Zr₃In₂Ga (space group P4/mmm) by HISS => density of states within about 0.4 eV of the Fermi level 0.482 states/eV per atom
Ru₄Al₃B₂ (space group P4/mmm), neutral vacancy on the Al sublattice (next to 2 Al, 4 B and 8 Ru), 36 atoms per supercell by DFT-r2SCAN => density of states within about 0.4 eV of the Fermi level 0.397 states/eV per atom
cubic perovskite SrFeO3 (space group Pm-3m), Co substituting for Fe, 1 in 8 by DFT-PBEsol => density of states within about 0.4 eV of the Fermi level 0.257 states/eV per atom, spin polarisation near the Fermi level -33.31 %, largest spin moment on one atom 2.716 μB
WRu₂Pt (space group P4/mmm), neutral vacancy on the Pt sublattice, 32 atoms per supercell by DFT-r2SCAN => density of states within about 0.4 eV of the Fermi level 0.605 states/eV per atom